{"formula": "underdense amorphous InGaZnO4 of density 4.75 g/cm³", "case": "O atom (bonded to 2 In and 1 Ga; 3.20 Å from the defect) at an O vacancy (charge 0; the missing O was bonded to 3 In; nearest metals In at 1.8 Å, In at 1.9 Å, In at 2.3 Å, Ga at 3.2 Å and Zn at 3.6 Å)", "xc": "r2SCAN", "remark": "not checked against measurements; a learned potential made the glass; with the core hole its sign may differ", "initial-state O 1s core-level binding energy shift relative to the O average in the defect-free film [eV]": -0.44, "initial-state O 1s core-level shift (CLS) from the same atom's binding energy in the pristine structure [eV]": 0.11}